Zr3Co4Ge4 (Immm), -2.4% biaxial strain in the (001) plane, other dimensions held / HSE06 / calculated band gap Eg: 0.00 eV
K3BO3 (P63/m) / r2SCAN / average electron effective mass: 0.92 mₑ
tetragonal PdAuAgSn (I-4m2) / LDA (VWN) / N(E) within ~0.2 eV of EF: 0.408 states/eV per atom / average vF: 8.178 10⁵ m/s
monoclinic SrZrBi2O8 (C2/m) / HSE06 / average electron effective mass: 0.29 mₑ